Computed values

Compound; Symmetry; System; Theory; Remark; Result
HfBa2S4; I4/mmm, tetragonal; -; HLE16; -; "strong optical absorption onset E_onset at 10 μm⁻¹ 2.421 eV; reflectance at 589 nm 24.10 %; real part of the complex refractive index at 589 nm 2.921; 589 nm extinction coefficient 0.135; real part of the complex refractive index at 193 nm 2.073; 193 nm extinction coefficient 1.688"
GaTa4Si; I422, tetragonal; -; DFT-r2SCAN; -; volume 16 Å3/atom
HfBaN2O8; C2/m, monoclinic; -; SevenNet-0+D3(BJ) (machine-learned potential); -; volume 13 Å3/atom
Fe3GaSi2; P6/mmm; -1.6% biaxial strain in the (0001) plane; TM; -; "density of electronic states g(E) within roughly 0.4 eV on either side of the Fermi level 0.409 states/eV per atom; maximum spin magnetic moment on a single atom 1.625 Bohr magnetons"
GaAl2N2P; P3m1; -2.25% uniaxial strain along [11-20]; DFT-r2SCAN; doubtful; bulk resistivity at room temperature 30 μΩ·cm
ZnCd2SeTe2; I-4m2, tetragonal; sheared by +2.4% between the [001] and [100] axes; DFT-HSE06; without LO-TO splitting; maximum zone-center phonon frequency (no LO-TO splitting) 186 cm-1
ordered Mo0.5W0.5TiSi2; Pmm2, orthorhombic; -; DFT-PBEsol; -; softest optical mode frequency at q = 0 (negative if unstable) 58.83 cm-1
chalcopyrite AlCuS2; -; -; DFT-HSE06; -; E_f -1.0 eV atom⁻¹
TiMoSi; Fmmm; -; DFT-PBEsol; -; volume 15 Å3/atom
Zn3PbSSe3; P3m1, trigonal; -; vdW-DF2; -; orientationally averaged effective hole mass (harmonic average) 0.436 m_e
2H-YCuO2; P63/mmc; +1.6% uniaxial strain along [0001]; LDA (VWN); -; computed minimum vertical band gap 2.613 eV
CoIrRuNb; Pmmm, orthorhombic; -; SevenNet-l3i5 (machine-learned potential); -; compression modulus 263 GPa
CdPb2SSe2; P-3m1, trigonal; -; DFT (LDA); -; orientationally averaged effective hole mass (harmonic average) 0.226 m_e
GaSrB2O6; R-3, rhombohedral; -; MACE-MPA-0 (machine-learned potential); -; softest optical mode frequency at q = 0 (negative if unstable) 100.3 cm-1
Zn3CaBa2O3S3; R3, rhombohedral; -3% biaxial strain parallel to (0001); r2SCAN+D3(BJ); -; computed band gap E_g 3.3 eV
MoN2F4; P-1; -1.6% uniaxial strain along [100]; DFT-HSE06; -; maximum spin magnetic moment on a single atom 1.214 Bohr magnetons
ordered AlSb0.75As0.25; P21, monoclinic; -; PET-OMAD-S+D3(BJ) (machine-learned potential); -; E_f 0.0 eV atom⁻¹
Ti2Ba3O7; Fmm2, orthorhombic; under an applied pressure of 2.5 GPa; rigid-ion Morse (force field); doubtful; volume 14 Å3/atom
AgMo3; Cmmm, orthorhombic; -; vdW-DF-cx; -; E_f 0.2 eV atom⁻¹
RbKZnO2; I4mm; -; HISS; -; computed band gap E_g 4.1 eV
Y6P3TeS2; C2/m; -; DFT-r2SCAN; -; density of electronic states g(E) within roughly 0.4 eV on either side of the Fermi level 0.327 states/eV per atom
cubic BP; -; sheared by +3% between the [110] and [001] axes; AM05; -; softest optical mode frequency at q = 0 (negative if unstable) 814.2 cm-1
La2MgSiO6; R-3, rhombohedral; -; r2SCAN+D3(BJ); -; ε_s 24
Sc3GaAl2N6; P3m1; -; DFT-HSE06; -; softest optical mode frequency at q = 0 (negative if unstable) 78.56 cm-1